formula & space group & system & theory & remark & result \\
\hline
yavapaiite-type BaGeP$_2$O$_8$ & - & -3% uniaxial strain along [100], other dimensions held & DFT-PBE & doubtful & hole mass (harmonic mean over directions) 2.532 m_e \\
KSc$_2$AgS$_4$ & P2/m, no. 10 & - & DFT-PBE & - & hole mass (harmonic mean over directions) 0.456 m_e \\
SnGeSSe & Pm, no. 6 & +1.5% biaxial strain in the (001) plane & rVV10 & - & hole mass (harmonic mean over directions) 0.375 m_e; energy relative to the unstrained cell 2.555 meV/atom; mean in-plane stress, positive in tension 1.044 GPa \\
Li2SrTa2O7 & I4/mmm & - & DFT-r2SCAN & - & hole mass (harmonic mean over directions) 1.558 m_e \\
InGa$_3$Al$_2$P$_6$ & R3, no. 146 & +0.5% uniaxial strain along [1-100] & DFT-PBEsol & - & hole mass (harmonic mean over directions) 0.297 m_e; energy relative to the unstrained cell 0.178 meV/atom; uniaxial stress, positive in tension 0.606 GPa \\
Cs$_2$S$_3$ & Cmc2$_1$, no. 36 & +5.4% shear strain between [010] and [001] & PW91 & - & hole mass (harmonic mean over directions) 3.394 m_e; energy relative to the unstrained cell 2.177 meV/atom; shear stress 0.361 GPa \\
HfSi$_4$C$_5$ & R3m, no. 160 & - & TPSS & doubtful & hole mass (harmonic mean over directions) 1.375 m_e \\
cubic PbHfO$_3$ & Pm$\bar{3}$m, no. 221 & - & DFT-PBE & doubtful & hole mass (harmonic mean over directions) 1.686 m_e \\
CdSnO3 & C2/m & -1% biaxial strain in the (001) plane & LAK & doubtful & hole mass (harmonic mean over directions) 4.355 m_e \\
Sr2SeSO2 & Cc & - & vdW-DF-C09 & - & hole mass (harmonic mean over directions) 1.370 m_e \\
GaAlO3 & Cm & -1% biaxial strain in the (001) plane & PBE+D3(BJ) & doubtful & hole mass (harmonic mean over directions) 3.169 m_e \\
In$_2$GaP$_3$ & I$\bar{4}$m2, no. 119 & -3% biaxial strain in the (110) plane & WC & - & hole mass (harmonic mean over directions) 0.151 m_e \\
Pb2HfTiS6 & Amm2 & - & DFT-PBEsol & - & hole mass (harmonic mean over directions) 0.597 m_e \\
In$_3$AlO$_6$ & Cm, no. 8 & - & DFT (LDA) & doubtful & hole mass (harmonic mean over directions) 0.977 m_e \\
YScAl$_2$N$_4$ & Pmm2, no. 25 & -1.5% biaxial strain in the (100) plane & LAK & - & hole mass (harmonic mean over directions) 0.497 m_e \\
alpha-NaS & P-62m & +2.4% biaxial strain in the (0001) plane & DFT-PBEsol & - & hole mass (harmonic mean over directions) 1.070 m_e \\
berlinite AlPO$_4$ & - & +2% biaxial strain in the (0001) plane, other dimensions held & DFT-PBE & doubtful & hole mass (harmonic mean over directions) 3.943 m_e \\
InBN$_2$ & P$\bar{4}$m2, no. 115 & - & DFT-PBEsol & - & hole mass (harmonic mean over directions) 0.296 m_e; shear modulus (Hill average) 114.2 GPa; Young's modulus (Hill average) 292.1 GPa; elastic constant C11 399.7 GPa; elastic constant C12 73.37 GPa \\
SnSi$_5$C$_6$ & C2, no. 5 & at 15 GPa & GFN1-xTB (tight binding) & - & hole mass (harmonic mean over directions) 0.807 m_e \\
Ga$_2$AlN$_3$ & Imm2, no. 44 & +2% uniaxial strain along [010] & DFT-PBEsol & - & hole mass (harmonic mean over directions) 0.546 m_e; energy relative to the unstrained cell 3.807 meV/atom; uniaxial stress, positive in tension 5.467 GPa \\
BaSrHfZrO$_6$ & P2/m, no. 10 & at 6 GPa & DFT-r2SCAN & - & hole mass (harmonic mean over directions) 1.249 m_e \\
Ga$_4$AlP$_5$ & R3m, no. 160 & -1.5% biaxial strain in the (0001) plane & DFT (LDA) & - & hole mass (harmonic mean over directions) 0.241 m_e; energy relative to the unstrained cell 6.024 meV/atom; mean in-plane stress, positive in tension -3.216 GPa \\
Ba$_3$ZrSn$_2$O$_9$ & P$\bar{3}$m1, no. 164 & - & DFT-PBEsol & - & hole mass (harmonic mean over directions) 1.090 m_e \\
Li$_2$BiPO$_6$ & R3, no. 146 & - & DFT-PBEsol & doubtful & hole mass (harmonic mean over directions) 3.384 m_e \\